Calculated properties

At the DD-r²SCAN level, interstitial Ru in monoclinic HfO2 in P21/c (net spin 1 μB at charge -1 and 0 μB at charge -2) (remark: one charge is never the lowest (negative U); the host also self-traps holes; such values missed their lab check) shows a full width at half maximum of the emission band at 0 K for hole capture at charge -2 of 0.49 eV.